PBEsol gives the band of the bend of OH bonded to Si (the 2nd highest in wavenumber of 3 such; one mode per cell) at the reacting site before the step O-H* + SiMe3(OMe) → O-SiMe2(OMe)* + CH4 on amorphous SiO2 with 4.1 OH per nm² (1.5 nm² cell) (remark: such values missed their lab check in r2SCAN+rVV10; one small patch, and a learned potential made the glass) a harmonic wavenumber of 908 cm-1.